the aqueous cleavage of the Si-N bond of Si(NH2)2(OH)-NHSiH3 (a cluster model of silicon nitride) by HO2⁻ (keeping its O-O bond), 3 further explicit waters, etchant at 1 mol/L, associative path
functional: ωB97M-V/SMD//B3LYP-D4
remark: this method missed its lab check; in ωB97M-V/SMD it lies below a neighboring minimum, so is no barrier from that side
Gibbs energy of the second transition state relative to the separated reactants (H transfer, 25 °C): 31.5 kJ/mol

aqueous cleavage of the Si-N bond of Si(NH2)3-NHSiH3 (a cluster model of silicon nitride) by water (helped by acetic acid), associative pathway, 3 additional explicit waters, etchant concentration 1 mol/L
functional: LC-ωPBE-D3(BJ)/SMD//B3LYP-D4
remark: this method missed its lab check; in ωB97M-V/SMD it lies below a neighboring minimum, so is no barrier from that side
Gibbs energy of the second transition state relative to the separated reactants (H transfer, 25 °C): -14.2 kJ/mol

the aqueous cleavage of the Si-Si bond of Si(SiH3)(OH)2-SiH3 (a cluster model of silicon) by water (helped by NH3), 3 further explicit waters, etchant at 1 mol/L, associative path
functional: LC-ωPBE-D3(BJ)/SMD//B3LYP-D4
remark: this method missed its lab check; in ωB97M-V/SMD it lies below a neighboring minimum, so is no barrier from that side
Gibbs energy of the second transition state relative to the separated reactants (Si-Si breaks and H transfer, 25 °C): 52.5 kJ/mol

Si–O scission (cluster: Si(CH₃)(OH)₂-OH, model for: low-k OSG, etchant: H₃PO₄, solvent: water), associative pathway, 3 additional explicit waters, etchant concentration 1 mol/L
functional: ωB97M-V/SMD//B3LYP-D4
remark: this method missed its lab check; in ωB97M-V/SMD it lies below a neighboring minimum, so is no barrier from that side
Gibbs energy of the second transition state relative to the separated reactants (Si-O breaks, 25 °C): 56.8 kJ/mol

the aqueous cleavage of the Si-Br bond of Si(SiH3)3-Br (a cluster model of silicon after a halogen's etch) by NH3, 3 further explicit waters, etchant at 1 mol/L, associative path
functional: LC-ωPBE-D3(BJ)/SMD//B3LYP-D4
remark: this method missed its lab check; no saddle was found, so a constrained structure stands in for it
Gibbs energy of the second transition state relative to the separated reactants (Si-Br breaks, 25 °C): 30.1 kJ/mol

Ga-P bond breaking by H2O in the water-solvated Ga(OH)₂(H₂O)-PH₂ cluster model of GaP, hydrolysis in pure H₂O, 6 explicit waters in addition to the reactants
functional: r2SCAN-D4/SMD//B3LYP-D4
remark: this method missed its lab check; in ωB97M-V/SMD it lies below a neighboring minimum, so is no barrier from that side; includes the metal's uptake of water; the metal may hold too few waters
Gibbs energy of the second transition state relative to the separated reactants (Ga-P breaks, 25 °C): -4.6 kJ/mol

Ge-H cleavage reaction between F⁻(aq) and the Ge(SiH₃)(OH)₂-H cluster model of SiGe, associative pathway, 3 additional explicit waters, etchant concentration 1 mol/L
functional: LC-ωPBE-D3(BJ)/SMD//B3LYP-D4
remark: this method missed its lab check; no saddle was found, so a constrained structure stands in for it; in ωB97M-V/SMD it lies below a neighboring minimum, so is no barrier from that side
Gibbs energy of the second transition state relative to the separated reactants (Ge-H breaks, 25 °C): 135.9 kJ/mol

aqueous cleavage of the Si-Si bond of SiH(OSiH3)(SiH3)-SiH3 (a cluster model of silicon's native oxide) by water, microsolvated by 3 additional waters, in pure water, associative channel
functional: LC-ωPBE-D3(BJ)/SMD//B3LYP-D4
remark: this method missed its lab check; in ωB97M-V/SMD it lies below a neighboring minimum, so is no barrier from that side
Gibbs energy of the second transition state relative to the separated reactants (H transfer, 25 °C): 85.5 kJ/mol

aqueous-phase Si–F hydrolysis of Si(OH)F₂-F by H2O, microsolvated by 3 additional waters, in pure water, associative channel
functional: PBE0-D3(BJ)/SMD//B3LYP-D4
remark: this method missed its lab check; in ωB97M-V/SMD it lies below a neighboring minimum, so is no barrier from that side
Gibbs energy of the second transition state relative to the separated reactants (H transfer, 25 °C): 3.5 kJ/mol

aqueous HF + HCl etch step that breaks the Si-O bond of the SiO₂ model cluster SiF₃-OSiH₃, 3 extra explicit H2O, [preassociated etchant] = 1 M, associative mechanism
functional: ωB97M-V/SMD//B3LYP-D4
remark: this method missed its lab check; in ωB97M-V/SMD it lies below a neighboring minimum, so is no barrier from that side
Gibbs energy of the second transition state relative to the separated reactants (H transfer, 25 °C): 30.1 kJ/mol
Gibbs energy of the third transition state relative to the separated reactants (Si-O forms, 25 °C): 29.4 kJ/mol

HF-assisted B–F bond hydrolysis in aqueous [B(OH)F₂-F]⁻, reactants plus 3 explicit H2O, etchant conc. 1 M, dissociative mechanism
functional: PBE0-D3(BJ)/SMD//B3LYP-D4
remark: this method missed its lab check; no saddle was found, so a constrained structure stands in for it
Gibbs energy of the second transition state relative to the separated reactants (B-O forms, 25 °C): 81.5 kJ/mol

aqueous-phase Si–Cl cleavage through HF attack on a SiH(SiH₃)₂–Cl cluster representing silicon after halogen etching, associative pathway, 3 additional explicit waters, etchant concentration 1 mol/L
functional: PBE0-D3(BJ)/SMD//B3LYP-D4
remark: this method missed its lab check; in ωB97M-V/SMD it lies below a neighboring minimum, so is no barrier from that side
Gibbs energy of the second transition state relative to the separated reactants (Si-Cl breaks and H transfer, 25 °C): 4.8 kJ/mol

In-P bond breaking by H2O in the water-solvated In(OH)₂(H₂O)-PH₂ cluster model of InP, hydrolysis in pure H₂O, 4 explicit waters in addition to the reactants
functional: LC-ωPBE-D3(BJ)/SMD//B3LYP-D4
remark: this method missed its lab check; no saddle was found, so a constrained structure stands in for it; includes the metal's uptake of water; the metal may hold too few waters
Gibbs energy of the second transition state relative to the separated reactants (In-P breaks, 25 °C): 103.6 kJ/mol

reaction GeH₂(GeH₃)-GeH₃ + H2O (Ge-Ge cleavage, aqueous, Ge cluster model), 3 additional explicit water molecules, pure water, direct pathway without an adduct
functional: DLPNO-CCSD(T)/CBS//B3LYP-D4 plus ωB97M-V/SMD solvation
remark: this method missed its lab check; in ωB97M-V/SMD it lies below a neighboring minimum, so is no barrier from that side
Gibbs energy of the second transition state relative to the separated reactants (H transfer, 25 °C): 164.2 kJ/mol

borosilicate glass B-O scission by H₃PO₄ (aqueous, cluster model B(OH)₂-OSi(OH)₃), associative pathway, 2 additional explicit waters, etchant concentration 1 mol/L
functional: PBE0-D3(BJ)/SMD//B3LYP-D4
remark: this method missed its lab check; in ωB97M-V/SMD it lies below a neighboring minimum, so is no barrier from that side
Gibbs energy of the second transition state relative to the separated reactants (H transfer, 25 °C): 38.6 kJ/mol

the aqueous cleavage of the Si-Br bond of SiH3-Br by HF2⁻, 3 further explicit waters, etchant at 1 mol/L, associative path
functional: LC-ωPBE-D3(BJ)/SMD//B3LYP-D4
remark: this method missed its lab check; no saddle was found, so a constrained structure stands in for it
Gibbs energy of the second transition state relative to the separated reactants (Si-Br breaks, 25 °C): -3.7 kJ/mol

hydrolysis of the Si–C bond in Si(CH₂SiH₃)₂F-CH₂SiH₃ (a cluster model of SiC or SiCO) by water in aqueous solution, microsolvated by 3 additional waters, in pure water, associative channel
functional: r2SCAN-D4/SMD//B3LYP-D4
remark: this method missed its lab check; in ωB97M-V/SMD it lies below a neighboring minimum, so is no barrier from that side
Gibbs energy of the second transition state relative to the separated reactants (H transfer, 25 °C): 101.5 kJ/mol

OH⁻-mediated Ga–As bond scission in the GaAs model cluster Ga(OH)₂(H₂O)-AsH₂ in water, no further explicit waters, etchant at 1 mol/L, hydrolysis
functional: DLPNO-CCSD(T)/CBS//B3LYP-D4 plus ωB97M-V/SMD solvation
remark: this method missed its lab check; in ωB97M-V/SMD it lies below a neighboring minimum, so is no barrier from that side; includes the metal's uptake of water; the metal may hold too few waters; with so few waters the separated reactants lie too high, so the etchant seems too reactive
Gibbs energy of the second transition state relative to the separated reactants (H transfer, 25 °C): -18.5 kJ/mol

SiF₂-Si + HF₂⁻ reaction in water (Si–Si cleavage, (100)-like edge of the H-capped Si10 cage), associative pathway, 3 additional explicit waters, etchant concentration 1 mol/L
functional: PBE0-D3(BJ)/SMD//B3LYP-D4
remark: this method missed its lab check; no saddle was found, so a constrained structure stands in for it
Gibbs energy of the second transition state relative to the separated reactants (Si-Si breaks, 25 °C): 53.2 kJ/mol

aqueous acid attack by H₃O⁺ on cluster-modeled GaAs (GaCl₂(H₂O)-AsH₂) with hydrolytic Ga-As bond rupture, explicit solvation by 3 extra waters, 1 molar etchant, hydrolytic mechanism
functional: r2SCAN-D4/SMD//B3LYP-D4
remark: this method missed its lab check; in ωB97M-V/SMD it lies below a neighboring minimum, so is no barrier from that side; includes the metal's uptake of water; the metal may hold too few waters
Gibbs energy of the second transition state relative to the separated reactants (Ga-As breaks, 25 °C): 27.1 kJ/mol

aqueous cleavage of the Si-N bond of SiF3-NHSiH3 (a cluster model of silicon nitride) by acetic acid, associative pathway, 3 additional explicit waters, etchant concentration 1 mol/L
functional: r2SCAN-D4/SMD//B3LYP-D4
remark: this method missed its lab check; in ωB97M-V/SMD it lies below a neighboring minimum, so is no barrier from that side
Gibbs energy of the second transition state relative to the separated reactants (H transfer, 25 °C): 3.3 kJ/mol
Gibbs energy of the third transition state relative to the separated reactants (H transfer, 25 °C): 4.4 kJ/mol

the aqueous oxidation of the Si-H bond of Si(OSiH3)(SiH3)(OH)-H (a cluster model of silicon with oxygen) by HO2⁻, 3 further explicit waters, etchant at 1 mol/L, multistep oxidation
functional: ωB97M-V/SMD//B3LYP-D4
remark: this method missed its lab check; probably too high, as this functional overestimates saddles with a long O-O bond
Gibbs energy of the second transition state relative to the separated reactants (H-O forms, Si-H breaks and O-O breaks, 25 °C): 42.9 kJ/mol

the aqueous cleavage of the Si-N bond of Si(NH2)2-NH in the ring Si(NH2)2NH(SiH2NH)3 (a cluster model of silicon nitride) by HF, 3 further explicit waters, etchant at 1 mol/L, associative path
functional: PBE0-D3(BJ)/SMD//B3LYP-D4
remark: this method missed its lab check; in ωB97M-V/SMD it lies below a neighboring minimum, so is no barrier from that side
Gibbs energy of the second transition state relative to the separated reactants (2 H transfers, 25 °C): 5.9 kJ/mol
Gibbs energy of the fourth transition state relative to the separated reactants (Si-N breaks, 25 °C): 3.7 kJ/mol

aqueous wet-etch step in which two HF together break the Si-O bond of the SiO₂ model Si(OSiH₃)(OH)₂-OSiH₃, 3 extra explicit H2O, [preassociated etchant] = 1 M, associative mechanism
functional: r2SCAN-D4/SMD//B3LYP-D4
remark: this method missed its lab check; in ωB97M-V/SMD it lies below a neighboring minimum, so is no barrier from that side
Gibbs energy of the second transition state relative to the separated reactants (H transfer, 25 °C): 34.7 kJ/mol

aqueous cleavage of the Si-O bond of SiH-O at a corner of the cage Si4O6, whose other corners bear H (a cluster model of hydrogen silsesquioxane) by water, microsolvated by 3 additional waters, in pure water, associative channel
functional: ωB97M-V/SMD//B3LYP-D4
remark: this method missed its lab check; in ωB97M-V/SMD it lies below a neighboring minimum, so is no barrier from that side
Gibbs energy of the second transition state relative to the separated reactants (2 H transfers, 25 °C): 49.3 kJ/mol
Gibbs energy of the third transition state relative to the separated reactants (Si-O breaks and 2 H transfers, 25 °C): 51.9 kJ/mol

aqueous cleavage of the Si-O bond of Si(CH2Cl)(OH)2-OSiH3 (a cluster model of a low-k film or a silane's monolayer) by HF, associative pathway, 3 additional explicit waters, etchant concentration 1 mol/L
functional: r2SCAN-D4/SMD//B3LYP-D4
remark: this method missed its lab check; in ωB97M-V/SMD it lies below a neighboring minimum, so is no barrier from that side
Gibbs energy of the second transition state relative to the separated reactants (H transfer, 25 °C): 38.4 kJ/mol
Gibbs energy of the third transition state relative to the separated reactants (Si-O breaks, 25 °C): 41.8 kJ/mol

aqueous cleavage of the Si-O bond of Si(OSiH3)2F-OSiH3 (a cluster model of SiO2) by water (helped by NH4⁺), associative pathway, 3 additional explicit waters, etchant concentration 1 mol/L
functional: PBE0-D3(BJ)/SMD//B3LYP-D4
remark: this method missed its lab check; in ωB97M-V/SMD it lies below a neighboring minimum, so is no barrier from that side
Gibbs energy of the second transition state relative to the separated reactants (H transfer, 25 °C): 56.2 kJ/mol
Gibbs energy of the third transition state relative to the separated reactants (H transfer, 25 °C): 63.0 kJ/mol
Gibbs energy of the fourth transition state relative to the separated reactants (Si-O breaks, 25 °C): 66.0 kJ/mol

aqueous-phase Si–H hydrolysis of SiH₂F-H by H2O, microsolvated by 3 additional waters, in pure water, associative channel
functional: ωB97M-V/SMD//B3LYP-D4
remark: this method missed its lab check; in ωB97M-V/SMD it lies below a neighboring minimum, so is no barrier from that side
Gibbs energy of the second transition state relative to the separated reactants (2 H transfers, 25 °C): 61.0 kJ/mol

the aqueous cleavage of the Si-N bond of Si(NH2)2(OH)-NHSiH3 (a cluster model of silicon nitride) by HF with H3O⁺, 3 further explicit waters, etchant at 1 mol/L, its parts already together, associative path
functional: LC-ωPBE-D3(BJ)/SMD//B3LYP-D4
remark: this method missed its lab check; in ωB97M-V/SMD it lies below a neighboring minimum, so is no barrier from that side
Gibbs energy of the second transition state relative to the separated reactants (2 H transfers, 25 °C): -55.5 kJ/mol

F⁻-induced Si–N bond scission in Si(NH₂)₃-NHSi(OH)₃ (a cluster representing silicon nitride) in water, associative pathway, 3 additional explicit waters, etchant concentration 1 mol/L
functional: PBE0-D3(BJ)/SMD//B3LYP-D4
remark: this method missed its lab check; in ωB97M-V/SMD it lies below a neighboring minimum, so is no barrier from that side
Gibbs energy of the second transition state relative to the separated reactants (H transfer, 25 °C): 34.6 kJ/mol
Gibbs energy of the fourth transition state relative to the separated reactants (H transfer, 25 °C): 27.5 kJ/mol

the aqueous cleavage of the Si-O bond of Si(OSiH3)2(OH)-OSiH3 (a cluster model of SiO2) by NH2OH (by its O), 3 further explicit waters, etchant at 1 mol/L, associative path
functional: r2SCAN-D4/SMD//B3LYP-D4
remark: this method missed its lab check; in ωB97M-V/SMD it lies below a neighboring minimum, so is no barrier from that side
Gibbs energy of the second transition state relative to the separated reactants (H transfer, 25 °C): 76.8 kJ/mol
Gibbs energy of the third transition state relative to the separated reactants (Si-O breaks, 25 °C): 81.6 kJ/mol

the aqueous cleavage of the Si-N bond of SiH-NH at a corner of the cage Si4(NH)6, whose other corners bear H (a cluster model of silicon nitride) by HF2⁻, 3 further explicit waters, etchant at 1 mol/L, associative path
functional: ωB97M-V/C-PCM//B3LYP-D4
remark: this method missed its lab check; in ωB97M-V/SMD it lies below a neighboring minimum, so is no barrier from that side
Gibbs energy of the second transition state relative to the separated reactants (Si-N breaks, 25 °C): -25.0 kJ/mol